Simulation summary

DFT (r2SCAN) predicts that Re4Al3Si5 [Pmm2] has a net magnetization of 0.00 μB per atom.
DFT (r2SCAN) predicts that CoBe3Al2 [R-3m] has a net magnetization of 0.00 μB per atom.